formula	space group	case	functional	remark	result
LaRhGa	P6_3/mmc	neutral lanthanum vacancy (VLa), 24-atom supercell	r2SCAN+D3(BJ)+SOC	doubtful: the average over energy may be far from the value at the Fermi level itself, and can even change the other way	electronic density of states near the Fermi level (within about 0.4 eV) 0.656 states/eV per atom
Heusler ErAu2In	-	-	HSE06	-	magnetization M 0.71 μB/atom
Ag3VSe4	P-43m	neutral silver interstitial (Ag_i), 32-atom supercell	HSE06	-	calculated occupied-unoccupied gap 0.246 eV; M_tot per cell 1 μ_B; largest atomic spin magnetic moment 0.635 μ_B
VSnPtS6	Cm	-	r2SCAN+D3(BJ)	-	electronic density of states near the Fermi level (within about 0.2 eV) 0.220 states/eV per atom; spin polarisation near the Fermi level 67.48 %; largest atomic spin magnetic moment 1.255 μ_B